Simulation summary

La$_6$Ru$_2$Ge (C2/c) by DFT-r2SCAN -> electrons per atom (filled shells, La 5d) 2.2, band centre from the Fermi level (filled shells, La 5d) -1.60 eV, electrons per atom (filled shells, La 4f) 0.2, band centre from the Fermi level (filled shells, La 4f) -1.47 eV, electrons per atom (filled shells, Ru 4d) 7.3, band centre from the Fermi level (filled shells, Ru 4d) -2.09 eV